First-principles data

According to r²SCAN, ThMn₁₂ in I4̄m2, No. 119 has a field gradient Vzz (Th) of 14.9 ×10²¹ V/m², a field gradient's asymmetry (Th) of 0.00, a quadrupole coupling size (Th) of 1118 MHz and a highest NQR line (Th) of 335 MHz. According to r²SCAN, LiCa2AtO6 in R-3 has an electrons per atom (filled shells, At 6p) of 1.5, a band centre from the valence band top (filled shells, At 6p) of -5.00 eV, an electrons per atom (filled shells, O 2p) of 5.1 and a band centre from the valence band top (filled shells, O 2p) of -1.56 eV.